Computed values

DFT (r2SCAN) gives Ir_{Nb} in NNb (P6̄m2, hexagonal) a Bader charge on Ir of 0.28 e, an atomic magnetic moment of iridium of 0 Bohr magnetons, a relaxation volume of 0.4 Å^3, a shortest iridium-nitrogen distance of 2.16 Å and a shortest iridium-niobium distance of 2.68 Å.
DFT (r2SCAN) gives Irᵢ in CMo₂ (Pbcn, orthorhombic) a Bader charge on Ir of -0.75 e, an atomic magnetic moment of iridium of 0 Bohr magnetons, a relaxation volume of 17.6 Å^3, a shortest iridium-carbon distance of 2.26 Å and a shortest iridium-molybdenum distance of 2.29 Å.
DFT (r2SCAN) gives an interstitial Ir in OSG (SiCOH) (a quarter of bridging linkages CH₂) (charge: +1, configurational average over supercells) (remark: the glass is a bond-switching model; a saddle is unconfirmed) a Bader net charge qB of Ir at the top of the migration barrier of 0.39 e, a total magnetic moment at the transition state of migration of 0.0 Bohr magnetons, a nearest-neighbour distance of Ir at the migration saddle point of 1.92 Å and a glass strain energy at the top of the migration barrier of 1.89 eV.
DFT (r2SCAN) gives vacancy-assisted iridium migration in CHf (Fm3̄m, cubic) (occupying the Hf lattice site, associated with a missing Hf atom) a Bader charge on Ir in the most stable configuration of -0.08 e, a m_Ir, lowest-energy state of 0 Bohr magnetons, a defect-induced volume change upon relaxation, lowest-energy state of -4.0 Å^3 and a shortest Ir-C distance in the lowest-energy state of 2.27 Å.